Calculated properties

Pd/Ir(111) (single adatom, B step, triangular microfacet)
functional: transition-state theory on r²SCAN+rVV10
remark: this method missed its lab check on barriers; the program warned about an electronic state
Γ_hop per path for step descent at 25 °C: 490 s⁻¹
Γ_hop per path for step descent at 100 °C: 40000 s⁻¹
Γ_hop per path for step descent at 250 °C: 6.2e+06 s⁻¹
Γ_hop per path for step descent at 400 °C: 1e+08 s⁻¹

W monomer at an A step (square microfacet) on Re(0001)
functional: transition-state theory on PBEsol with r²SCAN+rVV10's prefactor
remark: the same calculation in r2SCAN+rVV10 missed its lab check on barriers
Γ_hop per path for step descent at 25 °C: 5.6e-13 s⁻¹
Γ_hop per path for step descent at 100 °C: 5.3e-08 s⁻¹
Γ_hop per path for step descent at 250 °C: 0.024 s⁻¹
Γ_hop per path for step descent at 400 °C: 34 s⁻¹

Ta/Hf(0001) (single adatom, B step, triangular microfacet)
functional: transition-state theory on RPBE with PBEsol's prefactor
remark: the same calculation in r2SCAN+rVV10 missed its lab check on barriers; the adatom is metastable, as it's lower once it enters or rearranges the surface; the program warned about an electronic state
Γ_hop per path for step descent at 25 °C: 4.8e-14 s⁻¹
Γ_hop per path for step descent at 100 °C: 6.3e-09 s⁻¹
Γ_hop per path for step descent at 250 °C: 0.0042 s⁻¹
Γ_hop per path for step descent at 400 °C: 7.2 s⁻¹